hexagonal AgSc(CO3)2 (space group P6_3/m) by DFT (r2SCAN) -> net magnetic moment 0.00 μB per atom
orthorhombic SrTiSiO5 (space group P2_12_12_1) by hybrid DFT (HSE06) -> volume 13.2 Å³ per atom
tetragonal LaRuSi3 (space group I4mm) by DFT (r2SCAN) -> volume 18.1 Å³ per atom
O3-NaTiO2 (space group R-3m) by DFT (LDA) -> bulk modulus 150 GPa